Calculated properties

Task: estimate the result of a mean-field microkinetic model on optB88-vdW//rev-vdW-DF2 (worse than guessing on published processes) for thermal atomic layer deposition of IrAl on the Al/Ir-terminated IrAl(110) surface with sequential IrF6 and Al(CH3CH(CH2)CH3)3 pulses (doses: 10 Pa for 2 s then 100 Pa for 10 s, with 5 s purges) (remark: this model missed its lab check; saturation is unsure, as dense layers rebuild the surface; no growth of IrAl, with solid C favoured; that may be false, as this functional puts deposition too far uphill).
Answer: net Al gain per ALD cycle at a substrate temperature of 100 °C 0.00 atoms/nm² and net Ir gain per ALD cycle at a substrate temperature of 100 °C 0.00 atoms/nm²